| Crystal | Space group | Theory | Enthalpy of formation [eV atom⁻¹] |
|---|---|---|---|
| Y2ScSb2 | P4/mbm | r²SCAN+rVV10 | -1.10 |